hydroxylated bixbyite In2O3(111), with 3.4 bridging OH per nm², Ga atom (in C2H6GaO; bonded to O and C, and to 2 O of the surface) of the adsorbed product of the step O-GaEt2* + H2O → O-GaEt(OH)* + C2H6 (earlier: GaEt3 binds at O-H and loses Et as C2H6), coverage 0.56 per nm² by r²SCAN+rVV10 (remark: the product may have lower forms) → bond length Ga-O 1.86 Å, bond length Ga-C 1.95 Å, shortest bond length Ga-O (to the surface) 1.87 Å, longest bond length Ga-O (to the surface) 1.93 Å, height above the adsorbate-free surface's top heavy atom 1.4 Å
hydroxylated β-Ga2O3(010), with 5.8 terminal OH and 5.8 bridging OH per nm², Ga atom (in C4H10GaO; bonded to O and C, and to 2 O of the surface) of the adsorbed product of the step O-GaEt2* + N2O → O-GaEt(OEt)* + N2 (earlier: GaEt3 binds at O-H and loses Et as C2H6), coverage 0.73 per nm² by r²SCAN+rVV10 (remark: the product may have lower forms) → bond length Ga-O 1.90 Å, bond length Ga-C 1.95 Å, shortest bond length Ga-O (to the surface) 1.85 Å, longest bond length Ga-O (to the surface) 1.96 Å, height above the adsorbate-free surface's top heavy atom -0.1 Å